With DFT-PBEsol, we obtain for ZrTiSi2 in #26 a density of states within about 0.2 eV of the Fermi level of 0.306 states/eV per atom.